Calculated properties

## ZnTe [F-43m], +3.6% biaxial strain in the (001) plane, other dimensions held
PBEsol+D3 results
electron effective mass: 0.05 m_e
lab value: unstrained ZnTe (cubic, F-43m): electron mass = 0.122 m_e

## ordered Sn$_{0.5}$Ge$_{0.25}$Si$_{0.25}$O$_2$ [Cmm2, orthorhombic]
DFT-PBEsol results
electron effective mass: 0.23 m_e

## GaAlBN$_3$ [P3m1, trigonal], at 9 gigapascals
LAK results
electron effective mass: 0.41 m_e

## SnCdS$_2$, 2D sheet, fixed SnCdSe$_2$ cell
DFT-r2SCAN results
electron effective mass: 0.39 m_e

## ordered ZnSe$_{0.5}$Te$_{0.5}$ [P3m1, trigonal], ε_[0001] = -2.4%, uniaxial
PBE+D3(BJ) results
electron effective mass: 0.11 m_e

## ordered In$_{0.5}$Al$_{0.5}$SnO$_3$ [R3, rhombohedral], (0001) biaxial strain, ε = -1%
DFT-PBEsol results
electron effective mass: 1.43 m_e

## YIn$_2$Al$_2$N$_5$ [Cm, monoclinic], ε_[010] = -1%, uniaxial
DFT-PBE results
electron effective mass: 0.22 m_e

## ordered Sc$_{0.5}$In$_{0.5}$N [Cm, monoclinic], ε_[100] = -2.4%, uniaxial
DFT-PBEsol results
remark: doubtful
electron effective mass: 0.34 m_e

## tetragonal scheelite NaO$_4$I, (001) biaxial strain, ε = -3%
GLLB-SC results
electron effective mass: 0.74 m_e

## InGaAl2P4 [R3m], +0.75% uniaxial strain along [0001]
DFT (LDA) results
electron effective mass: 0.33 m_e

## Cu$_2$GaScO$_4$ [P-3m1, trigonal]
vdW-DF-cx results
electron effective mass: 0.45 m_e

## AuI, sheet
revPBE+D3(BJ) results
remark: doubtful: it relaxed to a cell whose proportions differ from the given one's by over 8%
electron effective mass: 1.06 m_e